Simulation summary

[vdW-DF2] orthorhombic BaGe6 (Cmcm): DOS within ~0.4 eV of E_F = 0.270 states/eV per atom
[SOGGA11] monoclinic AlGa3Te3Se (Cm) (remark: doubtful: it includes the strain energy of another functional's geometry): enthalpy of formation = -0.41 eV per atom
[SevenNet-0 (machine-learned potential)] orthorhombic LiAgF2 (Pmma) (remark: doubtful: it relaxed to a cell whose proportions differ from the given one's by over 8%): lowest ω_opt(Γ) (< 0 if imaginary) = -205.9 cm⁻¹
[GGA-PBEsol] rhombohedral Nb4Mo2Co7 (R3m), +3.6% biaxial strain in the (0001) plane: (0001) out-of-plane strain = -2.336 %